Computed values

We ran r²SCAN+rVV10 on the reaction O-In(NMe2)2* + H2O → O-In(NMe2)(OH)* + HNMe2 (co-reactant's ligand exchange; following O-H* + In(NMe2)3 → O-In(NMe2)2* + HNMe2; the grafted In is bonded to one O and one OH of the surface) on hydroxylated rutile SnO2 (110) surface with terminal and bridging OH densities of 4.7 and 4.7 nm⁻² respectively (1.29 nm² slab cell) (remark: this method missed its lab check on barriers; sensitive to the slab's thickness; the starting fragment isn't quite the equation's) and found that its activation energy from the adsorbed state is 0.51 eV, its ETS − E(separated reactants) is -0.51 eV, its barrier for the back reaction of the adsorbed products is 0.64 eV and its energetic span δE, max(Ej − Ei) with state j after state i, desorption included is 0.90 eV.